First-principles data

With ωB97M-V/SMD//B3LYP-D4, we obtain for Zr–O bond scission in Zr(OH)3-OZr(OH)3, a molecular model of ZrO2, via acidic hydrolysis with H3O⁺ in water (3 further explicit waters, etchant at 1 mol/L, hydrolysis) (remark: this method missed its lab check; the metal has fewer neighbors than in many solids, so may react far more easily than its film; the metal may hold too few waters; ωB97M-V's barriers on metals are below measured ones; forms with a further bridge, which can be much lower, were left out) a gas-phase ΔEel part of the activation Gibbs energy at 25 °C of 91.2 kJ/mol, an implicit solvation contribution to the free energy barrier at 25 °C of -39.8 kJ/mol, a zero-point correction to the Gibbs free energy barrier at 25 °C of 2.7 kJ/mol, a thermal enthalpy part of the Gibbs energy barrier at 25 °C of -4.4 kJ/mol and an entropy term (-TΔS) of the free energy barrier at 25 °C of 8.4 kJ/mol.

With ωB97M-V/SMD//B3LYP-D4, we obtain for neutral aqueous hydrolysis of Ge(OGeH3)(OH)2–OGeH3 (a cluster mimicking GeO2) at the Ge–O bond (3 further explicit waters, in pure water, associative path) (remark: this method missed its lab check) a gas-phase ΔEel part of the activation Gibbs energy at 25 °C of -20.6 kJ/mol, an implicit solvation contribution to the free energy barrier at 25 °C of 20.2 kJ/mol, a zero-point correction to the Gibbs free energy barrier at 25 °C of 12.1 kJ/mol, a thermal enthalpy part of the Gibbs energy barrier at 25 °C of -5.9 kJ/mol and an entropy term (-TΔS) of the free energy barrier at 25 °C of 60.3 kJ/mol.

With ωB97M-V/SMD//B3LYP-D4, we obtain for HF-assisted hydrolysis of the Si-F bond of SiH(SiH3)2-F (cluster model of halogen-etched Si) in water (3 further explicit waters, etchant at 1 mol/L, direct path with no adduct) (remark: this method missed its lab check) a gas-phase ΔEel part of the activation Gibbs energy at 25 °C of 42.5 kJ/mol, an implicit solvation contribution to the free energy barrier at 25 °C of -32.7 kJ/mol, a zero-point correction to the Gibbs free energy barrier at 25 °C of 0.8 kJ/mol, a thermal enthalpy part of the Gibbs energy barrier at 25 °C of -2.7 kJ/mol and an entropy term (-TΔS) of the free energy barrier at 25 °C of 59.2 kJ/mol.

Calculations on the Si-O bond-breaking step in wet etching of low-k OSG (modeled by the Si(CH3)2(OH)-OH cluster) by aqueous F⁻ (3 further explicit waters, etchant at 1 mol/L, associative path) with ωB97M-V/SMD//B3LYP-D4 (remark: this method missed its lab check) yield a gas-phase ΔEel part of the activation Gibbs energy at 25 °C of -53.7 kJ/mol, an implicit solvation contribution to the free energy barrier at 25 °C of 81.4 kJ/mol, a zero-point correction to the Gibbs free energy barrier at 25 °C of 8.7 kJ/mol, a thermal enthalpy part of the Gibbs energy barrier at 25 °C of -5.2 kJ/mol and an entropy term (-TΔS) of the free energy barrier at 25 °C of 64.8 kJ/mol.

With ωB97M-V/SMD//B3LYP-D4, we obtain for the aqueous cleavage of the Si-C bond of Si(OH)3-CH2SiH3 (a cluster model of SiC or SiCO) by OH⁻ with N(CH3)4⁺ (3 further explicit waters, etchant at 1 mol/L, its parts already together, associative path) (remark: this method missed its lab check) a gas-phase ΔEel part of the activation Gibbs energy at 25 °C of 135.0 kJ/mol, an implicit solvation contribution to the free energy barrier at 25 °C of -33.6 kJ/mol, a zero-point correction to the Gibbs free energy barrier at 25 °C of -0.4 kJ/mol, a thermal enthalpy part of the Gibbs energy barrier at 25 °C of -2.0 kJ/mol and an entropy term (-TΔS) of the free energy barrier at 25 °C of 5.3 kJ/mol.

Calculations on the aqueous cleavage of the Si-N bond of SiF3-N(SiH3)2 (a cluster model of silicon nitride) by two HF (3 further explicit waters, etchant at 1 mol/L, its parts already together, associative path) with ωB97M-V/SMD//B3LYP-D4 (remark: this method missed its lab check; ωB97M-V's Si-N barriers are far below those from measured etch rates) yield a gas-phase ΔEel part of the activation Gibbs energy at 25 °C of -4.2 kJ/mol, an implicit solvation contribution to the free energy barrier at 25 °C of -19.0 kJ/mol, a zero-point correction to the Gibbs free energy barrier at 25 °C of 6.0 kJ/mol, a thermal enthalpy part of the Gibbs energy barrier at 25 °C of -0.7 kJ/mol and an entropy term (-TΔS) of the free energy barrier at 25 °C of 57.3 kJ/mol.

Calculations on the aqueous cleavage of the Si-F bond of Si(OSiH3)3-F (a cluster model of fluorinated SiO2) by HO2⁻ (keeping its O-O bond) (3 further explicit waters, etchant at 1 mol/L, associative path) with ωB97M-V/SMD//B3LYP-D4 (remark: this method missed its lab check) yield a gas-phase ΔEel part of the activation Gibbs energy at 25 °C of 44.4 kJ/mol, an implicit solvation contribution to the free energy barrier at 25 °C of -12.0 kJ/mol, a zero-point correction to the Gibbs free energy barrier at 25 °C of -4.3 kJ/mol, a thermal enthalpy part of the Gibbs energy barrier at 25 °C of 1.5 kJ/mol and an entropy term (-TΔS) of the free energy barrier at 25 °C of -2.9 kJ/mol.

Calculations on oxidation by aqueous peracetic acid (PAA) of the Ge–Ge bond in germanium modeled as a GeH(GeH3)F–GeH3 cluster (3 further explicit waters, etchant at 1 mol/L, multistep oxidation) with ωB97M-V/SMD//B3LYP-D4 (remark: this method missed its lab check; ωB97M-V's barriers for Ge and SiGe are far above those from measured etch rates) yield a gas-phase ΔEel part of the activation Gibbs energy at 25 °C of 112.9 kJ/mol, an implicit solvation contribution to the free energy barrier at 25 °C of -45.4 kJ/mol, a zero-point correction to the Gibbs free energy barrier at 25 °C of -2.0 kJ/mol, a thermal enthalpy part of the Gibbs energy barrier at 25 °C of -1.1 kJ/mol and an entropy term (-TΔS) of the free energy barrier at 25 °C of 58.6 kJ/mol.